trigonal CuLaS2 in P3m1 | HSE | theoretical band gap 2.72 eV
Pd5Au2Zn2 in C2/m | HSE | theoretical band gap 0.00 eV
(0 0 1)-oriented orthorhombic IrTaSi surface in Pnma, 7.3 Å thin film | HSE12s | theoretical band gap 0.00 eV
(1 1 0)-oriented cubic GaCuLaCa surface in F-43m, 10.2 Å thin film | r²SCAN+SOC | theoretical band gap 0.00 eV
Ag2CuAl2 in R-3m, (10-11) surface, 4.9 Å film | HSE | theoretical band gap 0.00 eV
tetragonal Al2PtRu in P4/mmm | r²SCAN | theoretical band gap 0.00 eV
monoclinic Cu2AgAu2Pd2 in C2/m | optB88-vdW | theoretical band gap 0.00 eV
monoclinic AgCu3Sb4S8 in Pm | HSE | theoretical band gap 1.62 eV